compound & case & functional & remark & result \\
\hline
regular Si-O bond near the interface of HfO2/nitrided SiO2 on Si(001) & 1.4 Å into the amorphous SiO2 from interface 2, the first interface of SiO2 with HfO2, total charge 0, reaction: Si-O + H2 → Si-H + H-O & r2SCAN+rVV10 & one path at one site in one model; an end point may not be fully relaxed; not checked against measurements & energy of the transition state relative to the neutral site alone and H2 in the gas 2.14 eV; energy of the final state relative to the neutral site alone and H2 in the gas 1.62 eV \\
an O vacancy near the interface of SiO2 on the polar faces of 4H-SiC & 1.2 Å into the amorphous SiO2 from interface 2, the C face, (000-1), of 4H-SiC against SiO2, total charge 0, reaction: among the atoms of Si-Si + H2, a step that breaks H-H and forms Si-H and Si-H & DFT-HSE06 & one path at one site in one model; a more direct path may be much lower; not checked against measurements & energy of the transition state relative to the neutral site alone and H2 in the gas 0.82 eV \\